{"formula": "CH2CH2I on Cl-precovered Ir(111) (7.8 Cl/nm²)", "case": "1.03 nm² cell", "xc": "r2SCAN+rVV10//rev-vdW-DF2", "remark": "the same calculation in rev-vdW-DF2 missed its lab check on clean surfaces; the search may have missed a lower arrangement of the layer", "formation energy referenced to gas-phase CH4, HI and H2 [eV]": 2.10, "weakening of adsorption relative to the clean surface (positive if weaker) [eV]": 1.77}
{"formula": "Ni(CH3C(CH2)CH3)Cl adsorbed on Al-terminated Ni2Al3(10-11)", "xc": "RPBE//rev-vdW-DF2", "remark": "the same calculation in rev-vdW-DF2 missed its lab check; some starts fell apart, so it may be short-lived", "formation energy relative to Ni(s), CH4(g), HCl(g) and H2(g) [eV]": 1.25}
{"formula": "H interstitial near the interface of a-SiO2 and the (-201) face of β-phase Ga2O3", "case": "1.6 Å into the amorphous SiO2 from interface 2, bonded to 1 O at charge +1, bonded to 1 Ga at charge -1, Fermi level at the VBM of β-Ga2O3, against H2 molecules", "xc": "HISS", "remark": "one site in one model; not checked against measurements", "formation energy of the -1 charge state [eV]": 4.66}
{"formula": "Al vacancy near the interface of SiO2 on the polar faces of Al0.25Ga0.75N", "case": "3.1 Å into the Al0.25Ga0.75N from interface 1, the metal face, (0001), of Al0.25Ga0.75N against SiO2, at a site bonded to 4 N, Fermi level at the VBM of Al0.25Ga0.75N, against fcc Al", "xc": "r2SCAN meta-GGA", "remark": "one site in one model; not checked against measurements", "formation energy of the 0 charge state [eV]": 8.79, "formation energy of the -1 charge state [eV]": 9.58}